Computed values

The band of the rock of CH3 bonded to C (mixed with the C-C stretch of CH2 bonded to C and Si; wag of CH2 bonded to C and Si; the higher in wavenumber of 2 such; one mode per cell) at the reacting site after the step O-H* + Si(nPr)Cl3 → O-Si(nPr)Cl2* + HCl on amorphous SiO2 slab bearing 4.1 OH per square nanometer of surface (lateral cell size 1.5 nm²) was studied in r2SCAN+rVV10 (remark: such values missed their lab check in r2SCAN+rVV10; one small patch, and a learned potential made the glass; the product may have lower forms), where its harmonic frequency equals 1077 cm⁻¹. Within rev-vdW-DF2, the band of the Si-H stretch of SiH bonded to three Si (2 modes per cell) at the reacting site before the step SiH3* → SiH* + H2(g) (at two bonded surface atoms (Si-SiH3 and Si-H)) on otherwise H-passivated (110) surface of Si (lateral cell size 1.3 nm²) is found to have an intensity-weighted mean harmonic frequency of 2077 cm⁻¹.